Calculated properties

- gas-phase dissociative ionization e⁻ + CH2Ph → C7H6 (SMILES [CH]c1ccccc1) + H⁺ + 2 e⁻, parent molecule: benzyl radical: r2SCAN-D4//ωB97X-D3(BJ) (remark: not checked against measurements; a ground state's spin is unsure) thermochemical reaction threshold ΔE(0 K) 18.16 eV
- gas-phase dissociative electron attachment e⁻ + OiPr → iPr⁻ + O, parent molecule: isopropoxyl radical: r2SCAN-D4//ωB97X-D3(BJ) (remark: not checked against measurements) thermochemical reaction threshold ΔE(0 K) 4.34 eV
- dissociative electron capture by Sr(OH) to form Sr + OH⁻ in the gas phase: B2GP-PLYP-D3(BJ)//ωB97X-D3(BJ) (remark: not checked against measurements) thermochemical reaction threshold ΔE(0 K) 2.32 eV
- gas-phase dissociative ionization e⁻ + Mo(NtBu)F2 → Mo(NtBu)F⁺ + F + 2 e⁻: ωB97M-V//ωB97X-D3(BJ) (remark: not checked against measurements) thermochemical reaction threshold ΔE(0 K) 12.83 eV
- gas-phase ion-pair formation e⁻ + Cu(acac)(NCMe) → Cu(acac)⁻ + MeCN⁺ + e⁻, NCMe: acetonitrile, acac: acetylacetonato: r2SCAN-D4//ωB97X-D3(BJ) (remark: not checked against measurements) thermochemical reaction threshold ΔE(0 K) 12.64 eV
- dissociation of an isolated SnF3Cl molecule into SnF3 and Cl⁻ upon capture of a free electron: ωB97M-V//ωB97X-D3(BJ) (remark: not checked against measurements) thermochemical reaction threshold ΔE(0 K) -0.04 eV
- gas-phase dissociative ionization e⁻ + MoCl2(NMe2) → MoCl(NMe2) + Cl⁺ + 2 e⁻: PBE0-D3(BJ)//ωB97X-D3(BJ) (remark: not checked against measurements) thermochemical reaction threshold ΔE(0 K) 17.27 eV
- the gas-phase ion-pair formation e⁻ + Mo(O)HCl → MoOCl⁺ + H⁻ + e⁻: ωB97M-V//ωB97X-D3(BJ) (remark: not checked against measurements) thermochemical reaction threshold ΔE(0 K) 10.44 eV
- gas-phase dissociative ionization e⁻ + BMe3(NCMe) → BMe3⁺ + MeCN + 2 e⁻, NCMe: acetonitrile: PBE0-D3(BJ)//ωB97X-D3(BJ) (remark: not checked against measurements) thermochemical reaction threshold ΔE(0 K) 9.81 eV
- the gas-phase ion-pair formation e⁻ + RuCl3(OH) → RuCl3⁺ + OH⁻ + e⁻: r2SCAN-D4//ωB97X-D3(BJ) (remark: not checked against measurements) thermochemical reaction threshold ΔE(0 K) 10.28 eV
- electron-induced dipolar dissociation of gaseous PHBr2 into Br⁻ and PHBr⁺: B2GP-PLYP-D3(BJ)//ωB97X-D3(BJ) (remark: not checked against measurements) thermochemical reaction threshold ΔE(0 K) 8.28 eV
- gas-phase dissociative ionization e⁻ + EtNH2 → CH2NH2⁺ + CH3 + 2 e⁻, parent molecule: ethylamine: ωB97M-V//ωB97X-D3(BJ) thermochemical reaction threshold ΔE(0 K) 9.71 eV
- the gas-phase ion-pair formation e⁻ + Si(OH)(OtBu) → Si(OtBu)⁺ + OH⁻ + e⁻: ωB97M-V//ωB97X-D3(BJ) (remark: not checked against measurements) thermochemical reaction threshold ΔE(0 K) 9.34 eV
- the gas-phase dissociative ionization e⁻ + B2Cl4 → BCl2BCl + Cl⁺ + 2 e⁻, parent molecule: diboron tetrachloride: PBE0-D3(BJ)//ωB97X-D3(BJ) (remark: not checked against measurements) thermochemical reaction threshold ΔE(0 K) 17.62 eV
- dissociation of an isolated SO2F molecule into SOF and O⁻ upon capture of a free electron: PBE0-D3(BJ)//ωB97X-D3(BJ) (remark: not checked against measurements) thermochemical reaction threshold ΔE(0 K) 2.31 eV
- gas-phase electron-impact dissociative ionization BCl2(NCO) + e⁻ → Cl⁺ + BCl(NCO) + 2e⁻: ωB97M-V//ωB97X-D3(BJ) (remark: not checked against measurements) thermochemical reaction threshold ΔE(0 K) 18.15 eV
- the gas-phase dissociative ionization e⁻ + SeOBr2 → SeBr2 + O⁺ + 2 e⁻: PBE0-D3(BJ)//ωB97X-D3(BJ) (remark: not checked against measurements) thermochemical reaction threshold ΔE(0 K) 17.35 eV
- gas-phase dissociative electron attachment e⁻ + IrCp(CO)2 → Ir(CO)2 + Cp⁻: PBE0-D3(BJ)//ωB97X-D3(BJ) (remark: not checked against measurements) thermochemical reaction threshold ΔE(0 K) 2.40 eV
- gas-phase dissociative electron attachment e⁻ + GeMe3(iPr) → GeMe3 + iPr⁻: r2SCAN-D4//ωB97X-D3(BJ) (remark: not checked against measurements) thermochemical reaction threshold ΔE(0 K) 3.24 eV
- the gas-phase dissociative ionization e⁻ + SnCl2(CO) → SnCl2⁺ + CO + 2 e⁻: PBE0-D3(BJ)//ωB97X-D3(BJ) (remark: not checked against measurements) thermochemical reaction threshold ΔE(0 K) 10.05 eV
- WCl2Br2⁺ + Cl + 2e⁻ channel in electron ionization of gaseous WCl3Br2: B2GP-PLYP-D3(BJ)//ωB97X-D3(BJ) (remark: not checked against measurements) thermochemical reaction threshold ΔE(0 K) 10.62 eV
- gas-phase dissociative ionization e⁻ + GeMeEt → GeEt + CH3⁺ + 2 e⁻: CCSD(T)//ωB97X-D3(BJ) (remark: not checked against measurements) thermochemical reaction threshold ΔE(0 K) 12.55 eV
- electron-induced dipolar dissociation of gaseous SnCl3(NC4H8) into Cl⁻ and SnCl2(NC4H8)⁺, ligand: pyrrolidino: B2GP-PLYP-D3(BJ)//ωB97X-D3(BJ) (remark: not checked against measurements) thermochemical reaction threshold ΔE(0 K) 7.52 eV
- gas-phase dissociative electron attachment e⁻ + ZnMe(OSiH3) → ZnMe + SiH3O⁻: PBE0-D3(BJ)//ωB97X-D3(BJ) (remark: not checked against measurements) thermochemical reaction threshold ΔE(0 K) 1.43 eV